## first transition state in the aqueous cleavage of the P-O bond of PO(OH)2-OSi(OH)3 (a cluster model of phosphosilicate glass) by water, 3 further explicit waters, in pure water, associative path; at this point: P-O forms and H transfer
B3LYP-D4/C-PCM results
P–O distance to the leaving group: 1.738 Å
abs(ν_imag): 194 1/cm
length of the forming P–O bond: 1.793 Å
attack angle relative to the bond to the leaving group: 172 °